Simulation summary

Formula & Symmetry & Theory & Result \\
\hline
UCuAs$_{2}$ & P4/nmm & r2SCAN meta-GGA & mean U Bader volume 20.3 Å³; mean Cu Bader volume 12.7 Å³; mean As Bader volume 21.4 Å³ \\
Ni$_{5}$Cu$_{2}$Zn & I4/mmm & r2SCAN meta-GGA & mean Ni Bader volume 11.1 Å³; mean Cu Bader volume 10.9 Å³; mean Zn Bader volume 10.3 Å³ \\
LiGeS$_{2}$ & P$\bar{1}$ & r2SCAN meta-GGA & mean Li Bader volume 4.1 Å³; mean Ge Bader volume 14.4 Å³; mean S Bader volume 32.9 Å³ \\
CaLaRh$_{2}$Al$_{4}$ & Amm2 & r2SCAN meta-GGA & mean Ca Bader volume 14.2 Å³; mean La Bader volume 23.1 Å³; mean Rh Bader volume 33.4 Å³; mean Al Bader volume 14.2 Å³ \\
Sn$_{2}$SiF$_{8}$ & C2/m & r²SCAN+rVV10 & mean Sn Bader volume 22.6 Å³; mean Si Bader volume 2.3 Å³; mean F Bader volume 14.7 Å³ \\
La$_{4}$Ni$_{3}$Ga & Pmm2 & r2SCAN meta-GGA & mean La Bader volume 25.3 Å³; mean Ni Bader volume 22.5 Å³; mean Ga Bader volume 25.1 Å³ \\
Hf$_{2}$Ni$_{9}$Ga & P4/mmm & r2SCAN meta-GGA & mean Hf Bader volume 11.8 Å³; mean Ni Bader volume 12.2 Å³; mean Ga Bader volume 11.1 Å³ \\
TaNiCu & P$\bar{6}$m2 & r2SCAN meta-GGA & mean Ta Bader volume 13.9 Å³; mean Ni Bader volume 13.0 Å³; mean Cu Bader volume 12.5 Å³ \\
C14 TaMn$_{2}$ & - & r2SCAN meta-GGA & mean Ta Bader volume 16.4 Å³; mean Mn Bader volume 13.2 Å³ \\
Li2CuCdF6 & C2/c & r²SCAN+U & mean Li Bader volume 3.0 Å³; mean Cu Bader volume 9.4 Å³; mean Cd Bader volume 14.2 Å³; mean F Bader volume 15.1 Å³ \\
Sc6GaS5 & C2/m & r2SCAN meta-GGA & mean Sc Bader volume 11.0 Å³; mean Ga Bader volume 27.7 Å³; mean S Bader volume 25.2 Å³ \\
LaSc$_{2}$Ru & P4/mmm & r2SCAN meta-GGA & mean La Bader volume 36.5 Å³; mean Sc Bader volume 14.1 Å³; mean Ru Bader volume 30.1 Å³ \\
RhIr2Te6 & C2/m & r2SCAN meta-GGA & mean Rh Bader volume 18.1 Å³; mean Ir Bader volume 20.7 Å³; mean Te Bader volume 26.5 Å³ \\
CaAlGe & P6$_{3}$/mmc & r2SCAN meta-GGA & mean Ca Bader volume 14.6 Å³; mean Al Bader volume 14.6 Å³; mean Ge Bader volume 38.2 Å³ \\
CaZr(AsO4)2 & I-4m2 & r2SCAN meta-GGA & mean Ca Bader volume 10.4 Å³; mean Zr Bader volume 10.1 Å³; mean As Bader volume 7.6 Å³; mean O Bader volume 14.1 Å³ \\
K5OIBr2 & Immm & r²SCAN+rVV10 & mean K Bader volume 22.2 Å³; mean O Bader volume 20.0 Å³; mean I Bader volume 63.5 Å³; mean Br Bader volume 47.8 Å³ \\